bare monoclinic ZrO2(-111), surface O atom (bonded to 3 Zr, and to Zn of the adsorbate; 0.6 Å below the adsorbate-free surface's top heavy atom) beside intact adsorbed ZnEt2, coverage 0.75 per nm² | r2SCAN on r2SCAN+rVV10 geometries | ground-state Bader charge of O: -1.35 e | q_Bader(O) with the core hole (hole charge included): -0.84 e
amorphous In-Ga-Zn oxide (In:Ga:Zn = 3:2:1), O atom (bonded to 1 In and 2 Ga; 3.59 Å from the defect) at interstitial H (charge -1; as a hydroxyl; nearest metals Zn at 2.4 Å, Ga at 2.4 Å, Ga at 2.5 Å, Ga at 2.7 Å and In at 2.9 Å) | r²SCAN (remark: not checked against measurements; a learned potential made the glass; metals trap two of the electrons, and in HSE06 such forms are almost never as stable as charge +1; includes a lasting rearrangement of the glass; without the cell's charged background, about 0.2 eV higher per unit of positive charge; with the core hole its sign may differ) | O 1s XPS binding energy shift (initial-state approximation) referenced to the mean of all O sites in the defect-free film: -0.18 eV | initial-state ΔBE(O 1s) vs. the same atom without the defect: -0.06 eV
amorphous In-Ga-Zn oxide (In:Ga:Zn = 5:1:6), O atom (bonded to 2 In and 2 Zn; 3.69 Å from the defect) at an O vacancy with one H 2.5 Å away (charge -1; as H on metal; the missing O was bonded to 3 In; the metals nearest to the vacant site are In at 1.9 Å, In at 2.2 Å, In at 2.4 Å, In at 2.5 Å and Ga at 3.6 Å) | HSE06 on r2SCAN geometries (remark: such values missed their lab check; a learned potential made the glass; it may ionize in a larger cell; metals trap two of the electrons, and in HSE06 such forms are almost never as stable as charge +1; includes a lasting rearrangement of the glass) | ¹⁷O NMR quadrupolar coupling parameter C_Q: -2.39 MHz
SiH3CH3* → SiH2CH3* + H* step on CoSi2(111) with Si termination and 4.0 Cp per nm² preadsorbed, 1.49 nm² surface supercell | harmonic transition-state theory on optB88-vdW//rev-vdW-DF2 (remark: the same calculation in rev-vdW-DF2 missed its lab check on clean surfaces' barriers; the layer has a lower arrangement that the search missed; the barrier may be too high, as the path starts above the reactants' lowest state; the saddle is mainly another motion than the bond's breaking) | log10 of the forward rate constant in s⁻¹ at 200 °C: -2.9 | log10 of the forward rate constant in s⁻¹ at 300 °C: -0.4 | log10 of the forward rate constant in s⁻¹ at 400 °C: 1.3 | log10 of the reactive sticking probability at 300 °C, assuming no blocking by the layer: -11.9
monoclinic hafnium oxide, C(O)-Si(Hf) pair, O site with 4 Hf ligands, mean bond length 2.20 Å, net spin moment 0 μB when the charge is 0 and 1 μB when it is -1 | HSE06 (remark: it has rearranged away from the named sites; one charge is never the lowest (negative U); a lower electronic state was found; one vibration describes it poorly; the host also self-traps holes; such values missed their lab check) | spectral width of the emission at T = 0 K (h⁺ capture, initial q = -1): 0.47 eV
crystalline Nd(iPr-guan)3, molecular crystal, sp. gr. C2/c, Z(primitive) = 4 | r2SCAN+rVV10//rev-vdW-DF2 (remark: the same calculation in rev-vdW-DF2 missed its lab check on differences between like compounds) | energy of sublimation in the static-lattice approximation: 160.8 kJ/mol | estimated sublimation enthalpy ΔH_sub at 298 K (static ΔE_sub − 2RT): 155.8 kJ/mol
carbon (Fd-3m, No. 227), B(C)-C(i) pair, charge 0, C1 but nearly Cs symmetry, local vibrational mode: the highest of 2, mainly a stretch of C-C | r²SCAN | kinetic energy distribution (KED) fraction for the C atom in the defect: 0.57 | squared amplitude of the mode's normalized mass-weighted eigenvector on one C atom 1.25 Å from the defect's C: 0.37 | squared amplitude of the mode's normalized mass-weighted eigenvector on one C atom 1.35 Å from the defect's C: 0.05 | angle between ⟨111⟩ and the displacement of the defect C atom: 21 °
initially clean rutile SnO2(110) with 7.0 O atoms per nm² each replaced by 2 Br atoms, removal of one surface atom as SnBr4(g), surface unit cell of 1.29 nm² | RPBE//r2SCAN+rVV10 (remark: not checked against measurements; a rebuilt layer, which a real surface needn't reach; an upper bound; sensitive to the slab's thickness) | energy cost of removal at the easiest site found, with any ligands abstracted from the surface: 0.33 eV
Ga-Zn-O in the amorphous phase (Ga:Zn at. ratio 1:1), Zn atom (bonded to 4 O; 3.62 Å from the defect) at an O vacancy (charge 0; the missing O was bonded to 2 Ga and 2 Zn; nearest metals Ga at 1.2 Å, Ga at 1.6 Å, Zn at 2.4 Å, Zn at 2.4 Å and Zn at 3.4 Å) | HSE06 on r2SCAN geometries (remark: such values missed their lab check; a learned potential made the glass; the sign means little, as η is near 1) | ⁶⁷Zn NQCC (C_Q): 12.7 MHz
zinc-blende GaP (F-43m), Mo on Ga's site, in its lowest form at each charge | HSE06 (remark: not checked against measurements) | (0/-1) charge transition level above the VBM at -1.5% hydrostatic volume change: 1.446 eV | (0/-1) charge transition level above the VBM at +1.5% hydrostatic volume change: 1.464 eV | E_v-referenced 0/-1 charge-state transition energy at -2% biaxial strain in the (001) plane, most favourable orientation: 1.398 eV | E_v-referenced 0/-1 charge-state transition energy at +2% biaxial strain in the (001) plane, most favourable orientation: 1.357 eV | CTL (0/-1) from the valence band edge at -1% strain, [110] uniaxial loading, most favourable orientation: 1.401 eV | CTL (0/-1) from the valence band edge at +1% strain, [110] uniaxial loading, most favourable orientation: 1.430 eV
aluminum nitride, B(Al)-H(i) pair, net magnetization 0 μB (q = +1), 1 μB (q = 0) | r²SCAN (remark: one charge is never the lowest (negative U)) | generalised configuration coordinate offset ΔQ between the +1 and 0 charge states: 1.18 amu^½ Å | largest single-atom relaxation between charge states +1 and 0: 0.18 Å
cubic yttrium oxide, Zr(Y) center, charge 0, spin 1/2, on the Y site with 6 O at a mean 2.28 Å, about C3 symmetry, nucleus: O with 4 Y at 2.25 to 2.32 Å, 5.75 Å from the atom with the most spin, mean of 3 alike | PBEsol on HSE06 geometries | isotropic ¹⁷O hyperfine constant A_iso: -4.01 MHz | ¹⁷O anisotropic hfi parameter (A∥ − a)/2: -0.26 MHz | ¹⁷O quadrupolar coupling constant C_Q: -0.99 MHz | net spin within the atom's Voronoi cell: 0.003 electrons
Cu(111) (clean surface), intact adsorbed HNEt2, areal coverage of 1.14 per square nanometer | r2SCAN on r2SCAN+rVV10 geometries | work function after adsorption: 3.57 eV
hydroxylated α-Al2O3(0001), with 15.3 bridging OH per nm², band of the Al-O stretch of OH bonded to two Al (3 modes per cell) at the reacting site after the step O-H* + HfCl4 → O-HfCl3* + HCl, 1.4 nm² cell | PBEsol (remark: not checked against measurements; the product may have lower forms; less sure, as it couples to atoms that were held) | IR intensity per cell from the dynamic dipole normal to the surface: 7.6 km/mol
Mg substituting for Ga near the a-SiO2/a-InGaZnO4 interface, 2.7 Å deep in a-InGaZnO4, measured from interface 1 | HISS (remark: one site in one model; involves a charge at which the stack's own anions bond to each other; the same calculation in HSE06 missed its lab check) | thermodynamic transition level ε(+1/-1) relative to the valence band maximum of amorphous InGaZnO4: 1.55 eV
SiH3N(CH3)2* → N(CH3)2* + SiH3* on iPr-amd-precovered (1.3 nm⁻²) Ni/Si-terminated NiSi(111), 1.54 nm² cell, iPr-amd: N,N'-diisopropylacetamidinate | optB88-vdW//rev-vdW-DF2 (remark: the same calculation in rev-vdW-DF2 missed its lab check on clean surfaces' barriers; only an estimate, as no saddle converged) | apparent activation barrier, referenced to the gas-phase reactant: -0.48 eV
(Ca, Hf)-codoped Al0.75Sc0.25N in the rocksalt structure (4.17% and 4.17% of cation sites, respectively), cell and ions relaxed to zero stress, single Al32Sc12Hf2Ca2N48 SQS cell | PBEsol (remark: not checked against measurements) | cell length a: 4.232 Å
reaction CH3NCH* → CH3N* + CH* on Al/Cu-terminated θ-CuAl2(101) | harmonic transition-state theory on RPBE//rev-vdW-DF2 (remark: a lower path, on which other bonds change too, may exist) | log10 of the forward rate constant in s⁻¹ at 200 °C: -4.4 | log10 of the forward rate constant in s⁻¹ at 300 °C: -1.4 | log10 of the forward rate constant in s⁻¹ at 400 °C: 0.8
hafnium diboride (P6/mmm, No. 191), Zr in solid solution, rich limits from the elemental reference phases or the onset of spontaneous vacancy formation, neglecting secondary compound phases | RPBE on r2SCAN geometries (remark: the same calculation in r2SCAN missed its lab check; may not be converged with the cell's size; this route is in doubt) | equilibrium E_a for Hf-vacancy-assisted diffusion from the ground-state site, Hf-rich: 10.69 eV | equilibrium E_a for Hf-vacancy-assisted diffusion from the ground-state site, B-rich: 7.75 eV
BN (F-43m), Zn on B's site, charge +1, spin 1, about C3v symmetry, nucleus: Zn with 4 N at 1.79 to 1.83 Å, part of the defect, 1.83 Å from the atom with the most spin | HSE06 (remark: the isotropic part lacks core polarization) | a_iso(⁶⁷Zn): -47.6 MHz | ⁶⁷Zn dipolar hyperfine coupling T (A∥ = a_iso + 2T): -6.97 MHz
the reaction SiI2OH* → SiIOH* + I* on Si-terminated Mo5Si3(110) | harmonic transition-state theory on rev-vdW-DF2 (remark: this method missed its lab check on barriers) | log10 of the forward rate constant in s⁻¹ at 200 °C: 9.4 | log10 of the forward rate constant in s⁻¹ at 300 °C: 9.9 | log10 of the forward rate constant in s⁻¹ at 400 °C: 10.3 | log10 of the reverse rate constant in s⁻¹ at 300 °C, per site at unit coverages: 1.6
Ge-substituted 2H-WSe2 (P63/mmc, 2.08% of Se replaced, N_Ge = 6.7×10²⁰ cm⁻³), bulk layered host at its undoped r2SCAN+rVV10 lattice constants, regularly spaced neutral dopants, without spin-orbit effects | LAK on r2SCAN+rVV10 geometries (remark: not checked against measurements; the valence band edge is ill-defined) | calculated mean in-gap impurity-band position ⟨E_IB⟩ − E_VBM: 0.43 eV | calculated E_min − E_VBM for the impurity band in the gap: 0.37 eV | calculated highest energy of the in-gap dopant band relative to the VB edge: 0.55 eV | electron filling of the in-gap dopant band: 0.0 % | Ge character of the in-gap impurity band: 31 % | degree of localisation of the in-gap impurity band on the atoms neighbouring Ge: 24 %
dissociation of adsorbed NH3 into adsorbed NH2 and H on CO-precovered Ru(0001) (9.8 CO per nm²), 1.02 nm² surface supercell | optB88-vdW//rev-vdW-DF2 (remark: not checked against measurements) | ΔE_rxn (species adsorbed separately): 0.50 eV
Ga-Zn-O in the amorphous phase (Ga:Zn at. ratio 5:1), Ga atom (bonded to 4 O at 1.82 to 1.90 Å) (the higher in coupling of 2 such), quenched, defect-free, sample ID 5 | LAK on r2SCAN geometries (remark: such values missed their lab check; a learned potential made the glass) | gallium-71 quadrupolar coupling C_Q: 18.1 MHz
low-density amorphous structure of InGaZnO4 at 4.75 grams per cubic centimetre, Zn atom (bonded to 4 O; 2.98 Å from the defect) at an O vacancy (charge +2; the missing O was bonded to 1 In, 1 Ga and 2 Zn; nearest metals Zn at 1.9 Å, Ga at 2.2 Å, In at 2.6 Å, Zn at 2.7 Å and Zn at 3.0 Å) | r²SCAN (remark: such values missed their lab check; a learned potential made the glass; includes a lasting rearrangement of the glass) | ⁶⁷Zn NQCC (C_Q): 33.5 MHz | asymmetry η_Q of the quadrupole coupling tensor: 0.21
[Pd(SO4)(OH)(H2O)2]⁻(aq), square planar, singlet, ligand bound by 1 sulfuryl O; ligand, in any protonation state: sulfate | ωB97M-V/SMD//B3LYP-D4 with 12 explicit outer waters | total intrinsic atomic orbital (IAO) charge on the outer waters: -0.20 e
reaction of H3PO4 with Si(OH)3–OSiH3 (model compound for SiO2) that cleaves the Si–O linkage in aqueous solution, with 6 extra explicit water molecules and 1 M etchant, via an associative route | r2SCAN-D4/SMD//B3LYP-D4 (remark: this method missed its lab check; a structure keeps a stray imaginary mode) | Gibbs energy ΔG of the 2nd intermediate (addition complex) relative to the infinitely separated reactants at 25 °C: 56.9 kJ/mol
zircon-type hafnium silicate, P(Si)-P(Si) pair, charge 0, C1 symmetry, local vibrational mode: the only one | PBEsol at r2SCAN's lattice (remark: its lab check passed, but had no case like this; the structure may be metastable in r2SCAN; may lie within the host's longitudinal optical band) | harmonic vibrational frequency: 1122 cm-1
interstitial oxygen in amorphous indium gallium zinc oxide (In:Ga:Zn = 3:1:1), mean across sites | HSE06 (remark: a learned potential made the glass; not checked against measurements; it may sooner change its charge at most sites; a lower hop is often missed) | lowest single-hop barrier (charge -2, the spare oxide ion moves on): 0.90 eV | lowest single-hop barrier (charge 0, the O-O bond passes to another pair of O): 1.42 eV
RhSi (Pnma), Ir migration by the vacancy mechanism, starting from Ir on Si's site and a vacancy of Si, whose lowest pair has Ir moved to Rh's site, axes b < a < c, rich limits set by the pure elements or spontaneous vacancies, ignoring other compounds | r²SCAN (remark: this method missed its lab check; may not be converged with the cell's size; diffusion in real samples may be far faster) | Q with thermal equilibrium vacancies (Rh-rich limit): 1.56 eV | Q with thermal equilibrium vacancies (Si-rich limit): 3.25 eV
CH3OH* dissociation to CH2OH* and H* on Rh(211) with 1.7 preadsorbed methylcyclopentadienyl groups per nm², 1.78 nm² surface supercell | rev-vdW-DF2 (remark: this method missed its lab check on clean surfaces' barriers; the layer has a lower arrangement that the search missed; the clean surface's cell may differ in width) | change in apparent activation energy relative to the clean surface, both measured from the gas phase: 0.10 eV
amorphous In-Zn oxide (In:Zn = 2:1), O atom (bonded to 3 In; to 3 In and 1 Zn without the defect; 2.75 Å from the defect) at an O vacancy holding one H (charge -1; as H on metal; the missing O was bonded to 3 In; nearest metals In at 1.7 Å, In at 2.3 Å, In at 2.5 Å, In at 3.0 Å and In at 3.0 Å) | r²SCAN (remark: not checked against measurements; a learned potential made the glass; the structure isn't a minimum in HSE06; it may ionize in a larger cell; metals trap two of the electrons, and in HSE06 such forms are almost never as stable as charge +1; without the cell's charged background, about 0.2 eV higher per unit of positive charge; with the core hole its sign may differ) | O 1s XPS binding energy shift (initial-state approximation) referenced to the mean of all O sites in the defect-free film: -0.21 eV | initial-state ΔBE(O 1s) vs. the same atom without the defect: 0.08 eV